Simulation summary

Task: estimate the DFT-r2SCAN result for ZrCu4Ag [F-43m].
Answer: energy of formation -0.16 eV/atom

Q: What does DFT-HSE06 give for ordered In0.5Ga0.5AlO3 [C2/c, monoclinic]?
A: The net moment is 0.00 μB/atom.